DFT results

Q: What does r2SCAN+U give for monoclinic Ni₄TiGeO₈ (Cm)?
A: The formation energy per atom is -1.77 eV/atom.